Within mBEEF, MgBeSnPbAs$_4$ (space group No. 82) is found to have an electron effective mass m* of 0.06 m0.